{"compound": "C5 Ge7 Si4", "space_group": "Pm", "method": "PET-OMat-S (machine-learned potential)", "Hill shear modulus [GPa]": 38.59, "Hill-averaged Young's modulus [GPa]": 96.91, "polycrystalline Poisson's ratio ν (Hill average)": 0.256, "speed of sound (longitudinal, polycrystalline) [km/s]": 5.197, "transverse elastic wave velocity in the polycrystal [km/s]": 2.978, "θ_D from the mean sound velocity [K]": 389.0}
{"compound": "In6AsN5", "space_group": "P31m", "method": "HSE06", "calculated band gap [eV]": 0.43}
{"compound": "TaZr2Ru4Ge2Si2", "space_group": "Immm", "method": "r²SCAN", "atomic volume [Å³/atom]": 15.7}
{"compound": "Ag2 Al2 Cu1", "space_group": "C2/m", "method": "r²SCAN", "DOS near E_F (about ±0.2 eV) [states/eV per atom]": 0.226}
{"compound": "Cu2 Ge1 Mg1 Te4", "space_group": "I-4", "method": "HSE06", "remark": "doubtful: it includes the strain energy of another functional's geometry", "E_form [eV/atom]": -0.39}
{"compound": "Ag2 Li1 Se4 Ta1", "space_group": "I-4", "system": "-4.5% [100] uniaxial strain, lateral dimensions fixed", "method": "PBEsol", "strain energy E_s [meV per atom]": 9.236, "σ (uniaxial, tension positive) [GPa]": -2.592}
{"compound": "Ta1 V1 W6", "space_group": "Cmmm", "method": "HSE06", "bulk modulus B_0 [GPa]": 300}
{"compound": "CrP2Se6", "space_group": "R3", "system": "+1.5% biaxial strain in the (0001) plane", "method": "GAM", "DOS near E_F (about ±0.2 eV) [states/eV per atom]": 0.536, "spin polarization near E_F [%]": 87.67, "largest single-site spin moment (m_max) [μ_B]": 3.079}
{"compound": "Ca1 O6 Pb2 Ru1", "space_group": "R3", "system": "R3-type order, 43% pairs of dissimilar atoms", "method": "MACE-MPA-0 (machine-learned potential)", "E_form [eV/atom]": -1.55}
{"compound": "As1 Ba1 Cs1", "space_group": "P-62m", "method": "HSE06", "electron band mass [m_e]": 0.20}
{"compound": "CaLa5S8", "space_group": "I-4", "method": "BLYP", "DOS near E_F (about ±0.4 eV) [states/eV per atom]": 0.595}
{"compound": "Li1 Pt1 V1 Zn1", "space_group": "F-43m", "method": "N12", "Hill shear modulus [GPa]": 74.09, "Hill-averaged Young's modulus [GPa]": 190.7, "c11 [GPa]": 197.6, "c12 [GPa]": 125.2, "c44 [GPa]": 119.2, "polycrystalline Poisson's ratio ν (Hill average)": 0.287}
{"compound": "Nb2WRe5", "space_group": "Imm2", "method": "PBEsol", "E_form [eV/atom]": 0.02}
{"compound": "Fe5 Mn2 Ni1", "space_group": "Imm2", "method": "PBEsol", "E_form [eV/atom]": -0.02}
{"compound": "Mo1 Se4 Te2 W2", "space_group": "P3m1", "method": "SCAN", "calculated band gap [eV]": 0.73}
{"compound": "Mg3 Ni4 Sr2 Zn3", "space_group": "P6/mmm", "method": "PBEsol", "DOS near E_F (about ±0.4 eV) [states/eV per atom]": 0.514, "Hill shear modulus [GPa]": 34.80, "Hill-averaged Young's modulus [GPa]": 88.98, "energy relative to the Cmmm ordering [meV per atom]": 8.768, "polycrystalline Poisson's ratio ν (Hill average)": 0.278, "speed of sound (longitudinal, polycrystalline) [km/s]": 4.664}